## hydroxylated wurtzite ZnO(0001), with 5.6 bridging OH per nm², reaction OH* + EtOH → OEt* + H2O (surface group's replacement), 1.08 nm² cell
RPBE//r2SCAN+rVV10 results
remark: not checked against measurements; the polar slab has an unscreened field
reaction energy (from the separated reactants to the separated products, at the best site found): 0.10 eV

## reaction Ta((CH3)3CN)(N(CH3)2)3(NH2)* → Ta((CH3)3CN)(N(CH3)2)2(NH2)* + N(CH3)2* on N-terminated ε-TaN(10-11)
RPBE//rev-vdW-DF2 results
remark: this method puts whole depositions too far uphill
reaction energy (each species adsorbed separately): -2.10 eV

## otherwise clean GaAs(001)-c(4×4)α, reaction C2H5* + H* → C2H6(g) (recombinative desorption) at the two atoms of one dimer (Ga-C2H5 and As-H), the dimer is the middle one of its block, 1.28 nm² cell
rev-vdW-DF2//r2SCAN+rVV10 results
remark: not checked against measurements; the surface rearranged as it relaxed
reaction energy (to the separated products): -0.33 eV
reaction energy (to the adsorbed products, before desorption): -0.56 eV
desorption energy of the gaseous product: 0.23 eV

## non-crystalline GeSe2, reaction Se-Se + HBr → Se-Br + H-Se of one molecule with one Se-Se bond, lowest found in a search over such bonds
PBE0-D3(BJ) on r2SCAN+rVV10 geometries results
remark: the same calculation in r2SCAN+rVV10 missed its lab check on reaction energies; a learned potential made the glass
reaction energy (from the free gas and the empty glass, negative if favourable): -0.19 eV

## the reaction Al(CH3)3F* → Al(CH3)2F* + CH3* on Pt(111)
r2SCAN+rVV10//rev-vdW-DF2 results
remark: this method puts whole depositions too far uphill; a bond is so stretched that an adsorbate may be little more than its pieces
reaction energy (each species adsorbed separately): -0.60 eV

## reaction Me-amd* → CH3CNCH3* + CH3N* on Sc/Si-terminated ScSi(010) (axes c < a < b), Me-amd: N,N'-dimethylacetamidinate
rev-vdW-DF2 results
remark: not checked against measurements
reaction energy (each species adsorbed separately): 0.76 eV

## reaction CH2CHCHO* + O* → CH2CHCO* + OH* on the Ni(111) surface
optB88-vdW//rev-vdW-DF2 results
remark: not checked against measurements
reaction energy (each species adsorbed separately): 0.27 eV

## SiHF3(ads) → SiHF2(ads) + F(ads) on Si-terminated Mo5Si3(110)
optB88-vdW//rev-vdW-DF2 results
remark: not checked against measurements
reaction energy (each species adsorbed separately): -0.74 eV

## elementary step C2H6* → 2CH3* on RuAl(110) (Al/Ru-terminated)
optB88-vdW//rev-vdW-DF2 results
remark: not checked against measurements
reaction energy (each species adsorbed separately): 0.35 eV

## the reaction CH2C(C)OH* → CHC(C)OH* + H* on Ir(100)
r2SCAN+rVV10//rev-vdW-DF2 results
remark: not checked against measurements
reaction energy (each species adsorbed separately): -0.36 eV

## reaction [CH3][N]1[SiH2]2[N]([CH3])[C]12[CH3]* → [CH3][N]1[SiH]2[N]([CH3])[C]12[CH3]* + H* on Ni/Si-terminated NiSi(010) (axes b < a < c)
optB88-vdW//rev-vdW-DF2 results
remark: not checked against measurements; a bond is so stretched that an adsorbate may be little more than its pieces; a pose with a barely broken bond is lower
reaction energy (each species adsorbed separately): -0.47 eV

## the reaction Ni(PF3)2* → Ni(PF3)* + PF3* on Al-terminated Ni2Al3(10-11)
optB88-vdW//rev-vdW-DF2 results
remark: this method puts whole depositions too far uphill; an adsorbate has partly split
reaction energy (each species adsorbed separately): -0.48 eV